Q: What does PBEsol give for Al substituting for Si (site 1 of 2) in GeSi5N8 (I-4) (1 in 10) (remark: doubtful: it includes the strain energy of another functional's geometry)?
A: The substitution energy is 1.10 eV.

Q: What does PBE give for the (100) facet of TiPtSiGe (Pmn21, No. 31) (5.4-Å-thick slab)?
A: The surface energy is 1.48 J/m2.

Task: estimate the RPBE result for the (110) facet of CsCl-type CaCd (8.0-Å-thick slab).
Answer: work function 2.11 eV

Task: estimate the PBEsol result for the As_O defect (site 1 of 2) in scandium aluminate perovskite (Pnma, No. 62) (8.33% As-doped) (remark: doubtful).
Answer: net spin moment of the cell 0.488 μB and largest spin moment on one atom 0.121 μB

Q: What does LDA give for the (0001) facet of ordered Sn0.5Ge0.5 (R-3m, No. 166) (d_slab = 14.4 Å, hydrogen termination)?
A: The surface energy relative to the bulk and H2 molecules is 0.301 J/m².

Q: What does TPSS give for the (001) facet of FeSi-type RuGe (7.3-Å-thick slab)?
A: The work function is 4.56 eV.

Q: What does PBE give for the (010) facet of palladium nickel silicide PdNiSi2 (Pmc21, No. 26) (11.9-Å-thick slab)?
A: The surface energy is 1.70 J/m2.

Task: estimate the PBE+D3(BJ) result for the S_Se^{×} defect (next to 2 Sn and 1 Zr) in ZrSnS2Se2 (Pm, No. 6) (calculated in a cell of 24 atoms) (remark: doubtful).
Answer: density of states within about 0.4 eV of the Fermi level 0.171 states/eV per atom